Task: estimate the optB88-vdW result for a neutral tin vacancy (site 3 of 3) in SrNb6Sn6 [P6/mmm] (26-atom supercell).
Answer: average DOS within approximately ±0.4 eV of the Fermi level 0.583 states/eV per atom

Task: estimate the r2SCAN+rVV10 result for a ruthenium atom occupying an iridium lattice site in HfIrAl2 [Cmcm] (1 of 8 replaced).
Answer: average DOS within approximately ±0.4 eV of the Fermi level 0.466 states/eV per atom

Task: estimate the HSEsol result for neutral indium on the iridium site (14-fold site) in Ir3RhIn4 [I4/mmm] (32-atom supercell).
Answer: average DOS within approximately ±0.4 eV of the Fermi level 0.406 states/eV per atom

Task: estimate the GGA-PBEsol result for Br substituting for S (3-fold site) in SrMo6S8 [R-3] (1 in 16).
Answer: average DOS within approximately ±0.4 eV of the Fermi level 0.497 states/eV per atom